Calculated properties

crystal; case; method; remark; change in formation energy at a hydrostatic volume change of -1.5% [meV]; change in formation energy at a hydrostatic volume change of +1.5% [meV]; change in formation energy at -2% biaxial strain in the (111) plane [meV]; change in formation energy at +2% biaxial strain in the (111) plane [meV]; change in formation energy at -1% strain under uniaxial stress along [100] [meV]; change in formation energy at +1% strain under uniaxial stress along [100] [meV]
Pt; Pt vacancy; DFT-PBEsol; this method missed its lab check; -188; 170; -202; 175; -22; 19